rock-salt gallium telluride, +2.25% biaxial strain in the (001) plane, other dimensions held / optB88-vdW / N(E) within ~0.2 eV of EF 0.484 states/eV per atom / average vF 9.534 10⁵ m/s / elastic strain energy 7.589 meV per atom / average in-plane stress (σxx + σyy)/2 (tensile > 0) 2.072 GPa
L12 Pd₃Ag / vdW-DF2 / N(E) within ~0.2 eV of EF 1.210 states/eV per atom
ZrTiAg (space group P4/mmm, #123) / GGA-PBEsol / N(E) within ~0.2 eV of EF 0.663 states/eV per atom / polycrystalline shear modulus in the Voigt-Reuss-Hill approximation 40.58 GPa / Hill-averaged Young's modulus 109.1 GPa / stiffness matrix element C11 174.6 GPa / stiffness matrix element C12 59.37 GPa / stiffness matrix element C13 111.0 GPa
niobium disilicide (space group Cmcm, #63) / GGA-PBEsol / N(E) within ~0.2 eV of EF 0.423 states/eV per atom